Computed values

Crystal	Symmetry	Case	Theory	Mean atomic volume [Å^3/atom]
orthorhombic Co$_6$Fe$_3$Al$_2$In	#71	-	r²SCAN	11.9
tetragonal CrZr$_2$NbN$_4$	#119	-	GGA-PBEsol	10.8
tetragonal NbCo$_2$Al	#123	-	AM05	12.4
tetragonal Ti$_4$MoN$_5$	#139	-	r²SCAN	9.7
orthorhombic IrIn$_2$BiO$_8$	#65	(001) plane strained biaxially by -1.6%	r²SCAN	12.5
orthorhombic NiIr$_5$	#65	(001) plane strained biaxially by +1%	r²SCAN	13.9
monoclinic XeC$_2$O$_4$F$_2$	#12	(100) plane strained biaxially by -1.5%	HSE06+D3(BJ)	18.0
monoclinic CaSO$_3$	#14	-	GGA-PBEsol	13.0